Relaxed structures from a DFT study of interstitial F next to interstitial H in CaF2 (Fm-3m)

They can include metastable forms, forms that only their symmetry keeps from distorting, and reference structures, such as a clean host or a free molecule. Many lattices were held, and may come from another functional. Learned potentials proposed many of the starting structures, and made any amorphous part.

A supercell with the defect (24 Ca, 49 F and 1 H atoms), relaxed in r2SCAN:
74
Lattice="2.7193 5.4386 8.1578 -5.4386 -2.7193 8.1578 10.8771 -2.7193 2.7193" pbc="T T T"
Ca 2.735 -0.004 2.725
F -1.355 -1.355 4.079
F 1.367 -1.373 4.07
F 4.089 -1.359 4.072
F 6.777 -1.375 4.085
F 9.514 -1.364 4.074
F 1.383 1.353 4.076
F 4.088 1.354 4.074
Ca 8.176 -2.747 5.414
Ca 0.037 -0.019 5.449
Ca 2.7 2.74 5.41
Ca 5.443 0.014 5.503
F 4.021 -1.415 6.74
F 6.914 -1.412 6.741
F 4.027 1.476 6.742
F -1.354 -1.352 6.797
F 1.366 -1.365 6.807
F 9.581 -1.39 6.781
F 1.372 1.35 6.802
F 6.869 1.44 6.79
Ca 8.265 -0.064 8.102
F 5.406 -0.034 8.131
Ca 5.37 2.832 8.097
Ca 0.009 -2.712 8.159
Ca 5.447 -2.654 8.165
Ca -2.696 -0.011 8.17
Ca 2.778 0.011 8.172
Ca 0.012 2.704 8.153
H 5.981 0.547 8.697
F 1.351 -4.088 9.526
F 4.072 -4.076 9.502
F 6.795 -4.045 9.508
F -4.073 -1.353 9.513
F -1.351 -1.381 9.522
F 1.353 -1.36 9.516
F 9.563 -1.37 9.501
F 6.748 1.314 9.466
F 9.477 1.347 9.514
F -1.357 1.352 9.512
F 1.367 1.354 9.517
F 12.215 1.363 9.514
F 6.788 4.037 9.505
F 1.365 4.069 9.501
F 4.068 4.128 9.5
F 4.018 -1.417 9.632
F 6.881 -1.373 9.598
F 4.06 1.442 9.591
Ca 5.423 -5.405 10.86
Ca 2.681 -2.741 10.902
Ca 0.008 -0.007 10.881
Ca 2.708 2.732 10.883
Ca 8.164 2.728 10.892
Ca 5.379 -0.068 10.972
F 6.788 1.345 12.194
F -1.354 1.366 12.223
F 1.355 1.364 12.237
F 9.522 1.351 12.226
F 1.352 -1.364 12.253
F 4.059 -1.384 12.295
F 6.793 -1.365 12.27
F 4.072 1.343 12.262
Ca 5.46 -2.737 13.6
Ca 2.713 0.015 13.608
Ca 8.163 0.005 13.598
Ca 5.433 2.704 13.586
Ca -0.01 2.754 13.578
F -1.391 1.427 14.928
F 1.336 1.409 14.948
F 6.802 1.356 14.945
F 9.506 1.363 14.949
F 4.119 -1.377 14.965
F 6.8 -1.354 14.952
F 4.069 1.351 14.968
Ca 5.443 0.009 16.314

A supercell with the defect (24 Ca, 49 F and 1 H atoms), relaxed in HSE06:
74
Lattice="2.7193 5.4386 8.1578 -5.4386 -2.7193 8.1578 10.8771 -2.7193 2.7193" pbc="T T T"
Ca 2.734 -0.004 2.725
F -1.357 -1.357 4.079
F 1.366 -1.374 4.07
F 4.087 -1.361 4.069
F 6.78 -1.373 4.083
F 9.513 -1.365 4.073
F 1.383 1.35 4.077
F 4.089 1.355 4.072
Ca 8.176 -2.748 5.413
Ca 0.038 -0.02 5.449
Ca 2.7 2.74 5.41
Ca 5.444 0.015 5.499
F 4.023 -1.414 6.737
F 6.914 -1.414 6.74
F 4.028 1.477 6.739
F 1.364 -1.365 6.806
F 9.583 -1.392 6.782
F -1.354 -1.349 6.797
F 1.374 1.351 6.801
F 6.872 1.443 6.787
Ca 8.269 -0.066 8.102
F 5.413 -0.028 8.137
Ca 5.369 2.837 8.096
Ca 0.009 -2.711 8.159
Ca 5.448 -2.657 8.165
Ca -2.696 -0.012 8.17
Ca 2.776 0.012 8.171
Ca 0.011 2.703 8.153
H 5.983 0.55 8.7
F 1.349 -4.088 9.526
F 4.073 -4.078 9.502
F 6.793 -4.047 9.508
F -4.072 -1.351 9.513
F -1.353 -1.383 9.521
F 1.353 -1.358 9.515
F 9.566 -1.37 9.501
F 6.743 1.314 9.467
F 9.477 1.348 9.516
F -1.358 1.351 9.512
F 1.362 1.353 9.516
F 12.211 1.36 9.515
F 6.789 4.039 9.504
F 1.365 4.07 9.502
F 4.067 4.129 9.499
F 4.018 -1.42 9.63
F 6.886 -1.374 9.6
F 4.054 1.445 9.591
Ca 5.422 -5.405 10.86
Ca 2.682 -2.741 10.901
Ca 0.007 -0.007 10.88
Ca 2.706 2.732 10.883
Ca 8.164 2.728 10.892
Ca 5.379 -0.069 10.977
F 1.351 -1.364 12.249
F 6.79 1.345 12.195
F 9.52 1.349 12.227
F -1.354 1.365 12.222
F 1.357 1.366 12.236
F 4.061 -1.384 12.297
F 6.791 -1.366 12.273
F 4.071 1.341 12.264
Ca 5.461 -2.739 13.601
Ca 2.713 0.016 13.608
Ca 8.164 0.004 13.599
Ca 5.434 2.705 13.587
Ca -0.011 2.754 13.577
F -1.392 1.43 14.928
F 1.333 1.41 14.947
F 6.802 1.354 14.944
F 9.508 1.362 14.948
F 4.121 -1.381 14.968
F 6.803 -1.354 14.954
F 4.07 1.353 14.968
Ca 5.443 0.008 16.315

A supercell with the defect (24 Ca, 49 F and 1 H atoms), relaxed in PBEsol:
74
Lattice="2.7193 5.4386 8.1578 -5.4386 -2.7193 8.1578 10.8771 -2.7193 2.7193" pbc="T T T"
Ca 2.736 -0.005 2.725
F -1.357 -1.357 4.079
F 1.367 -1.375 4.069
F 4.088 -1.36 4.071
F 6.779 -1.372 4.084
F 9.512 -1.365 4.073
F 1.384 1.349 4.076
F 4.09 1.354 4.073
Ca 8.177 -2.749 5.413
Ca 2.699 2.74 5.408
Ca 0.041 -0.021 5.451
Ca 5.445 0.017 5.509
F 4.02 -1.418 6.735
F 6.919 -1.414 6.738
F 4.027 1.481 6.738
F 1.365 -1.368 6.805
F 9.585 -1.391 6.781
F -1.354 -1.35 6.798
F 1.376 1.35 6.802
F 6.872 1.444 6.788
Ca 8.273 -0.07 8.098
F 5.404 -0.036 8.13
Ca 5.365 2.84 8.092
Ca 0.009 -2.711 8.159
Ca 5.449 -2.648 8.166
Ca -2.697 -0.012 8.17
Ca 2.784 0.012 8.173
Ca 0.011 2.702 8.152
H 5.994 0.562 8.712
F 1.349 -4.088 9.527
F 4.073 -4.076 9.501
F 6.793 -4.046 9.508
F -4.072 -1.35 9.513
F -1.352 -1.385 9.522
F 1.354 -1.358 9.515
F 9.567 -1.371 9.498
F 6.738 1.31 9.463
F 9.472 1.349 9.516
F -1.359 1.351 9.511
F 1.363 1.352 9.516
F 12.209 1.361 9.513
F 6.79 4.034 9.505
F 1.366 4.069 9.501
F 4.068 4.129 9.496
F 4.017 -1.421 9.635
F 6.888 -1.374 9.601
F 4.054 1.445 9.592
Ca 5.421 -5.402 10.859
Ca 2.68 -2.741 10.902
Ca 0.008 -0.008 10.88
Ca 2.707 2.731 10.882
Ca 8.169 2.734 10.898
Ca 5.375 -0.074 10.98
F 6.791 1.346 12.191
F -1.355 1.366 12.221
F 1.357 1.365 12.237
F 9.521 1.35 12.227
F 1.351 -1.366 12.251
F 4.06 -1.384 12.299
F 6.789 -1.365 12.272
F 4.071 1.338 12.264
Ca 5.461 -2.738 13.601
Ca 2.711 0.015 13.609
Ca 8.163 0.005 13.599
Ca 5.434 2.703 13.586
Ca -0.012 2.756 13.576
F -1.393 1.432 14.926
F 1.331 1.41 14.948
F 6.8 1.353 14.943
F 9.507 1.364 14.949
F 4.12 -1.381 14.967
F 6.801 -1.354 14.953
F 4.068 1.351 14.969
Ca 5.443 0.009 16.314

A supercell with the defect (24 Ca, 49 F and 1 H atoms), relaxed in RPBE:
74
Lattice="2.7193 5.4386 8.1578 -5.4386 -2.7193 8.1578 10.8771 -2.7193 2.7193" pbc="T T T"
Ca 2.735 -0.006 2.724
F -1.358 -1.356 4.08
F 1.367 -1.375 4.07
F 4.087 -1.36 4.07
F 6.777 -1.372 4.084
F 9.512 -1.366 4.072
F 1.383 1.349 4.076
F 4.089 1.353 4.071
Ca 8.176 -2.75 5.41
Ca 0.039 -0.022 5.449
Ca 2.698 2.741 5.407
Ca 5.444 0.016 5.497
F 4.022 -1.416 6.736
F 6.916 -1.417 6.736
F 4.025 1.479 6.736
F -1.354 -1.352 6.797
F 1.365 -1.366 6.807
F 9.584 -1.394 6.779
F 1.375 1.35 6.802
F 6.878 1.448 6.787
Ca 8.269 -0.067 8.1
F 5.417 -0.023 8.143
Ca 5.367 2.837 8.095
Ca 0.008 -2.713 8.159
Ca 5.448 -2.66 8.165
Ca -2.694 -0.014 8.172
Ca 2.773 0.012 8.172
Ca 0.009 2.703 8.151
H 5.997 0.564 8.715
F 1.348 -4.089 9.525
F 4.072 -4.077 9.5
F 6.793 -4.047 9.508
F -4.072 -1.353 9.513
F -1.352 -1.384 9.523
F 1.353 -1.358 9.514
F 9.567 -1.373 9.5
F 6.756 1.328 9.481
F 9.477 1.348 9.515
F -1.358 1.352 9.512
F 1.361 1.351 9.515
F 12.21 1.36 9.514
F 6.789 4.039 9.504
F 1.366 4.069 9.5
F 4.066 4.13 9.499
F 4.015 -1.424 9.632
F 6.892 -1.376 9.605
F 4.053 1.45 9.597
Ca 5.42 -5.404 10.859
Ca 2.678 -2.743 10.902
Ca 0.007 -0.007 10.88
Ca 2.704 2.734 10.884
Ca 8.164 2.729 10.893
Ca 5.378 -0.072 10.977
F 1.35 -1.365 12.249
F 6.79 1.345 12.196
F 9.52 1.349 12.225
F -1.355 1.364 12.221
F 1.356 1.365 12.236
F 4.058 -1.386 12.298
F 6.792 -1.367 12.272
F 4.07 1.341 12.263
Ca 5.46 -2.739 13.599
Ca 2.714 0.017 13.606
Ca 8.162 0.005 13.597
Ca 5.434 2.702 13.585
Ca -0.012 2.754 13.577
F -1.395 1.431 14.925
F 1.334 1.41 14.947
F 6.802 1.354 14.946
F 9.506 1.362 14.948
F 4.12 -1.379 14.965
F 6.8 -1.352 14.952
F 4.07 1.353 14.968
Ca 5.441 0.008 16.315
